{"formula": "RuCuGa2", "sg": "P4/mmm", "xc": "DFT (r2SCAN)", "density of states N(E) averaged over approximately EF ± 0.2 eV [states/eV per atom]": 0.427}
{"formula": "KN3", "sg": "R-3m", "xc": "QSGW", "computed electronic band gap [eV]": 8.06}
{"formula": "Hg3CdS4 (mercury cadmium sulfide)", "sg": "No. 215", "xc": "HISS", "computed electronic band gap [eV]": 1.20}
{"formula": "SnSiO3", "sg": "R-3", "xc": "PET-OMat-S (machine-learned potential)", "modulus of rigidity (Hill average) [GPa]": 32.25, "aggregate Young's modulus Y (VRH) [GPa]": 77.77, "elastic stiffness coefficient c11 [GPa]": 232.8, "elastic stiffness coefficient c12 [GPa]": 63.10, "elastic stiffness coefficient c13 [GPa]": 4.60, "elastic stiffness coefficient c33 [GPa]": 19.49}
{"formula": "Hf2Mg2AsP3", "sg": "No. 6", "xc": "PET-OMat-S (machine-learned potential)", "aggregate shear-wave velocity VS [km s⁻¹]": 2.846, "Debye temperature ΘD from the average sound velocity [K]": 350.8}
{"formula": "ZrTa2N (zirconium tantalum nitride)", "sg": "No. 129", "xc": "LDA+SOC", "computed electronic band gap [eV]": 0.00}
{"formula": "intermetallic MgSn2Bi2", "sg": "No. 36", "xc": "DFT (PBEsol)", "density of states N(E) averaged over approximately EF ± 0.2 eV [states/eV per atom]": 0.404}
{"formula": "ScBiSbInO6", "sg": "No. 146", "case": "at 2 GPa", "xc": "SevenNet-0 (machine-learned potential)", "V/N [Å³ per atom]": 14.3}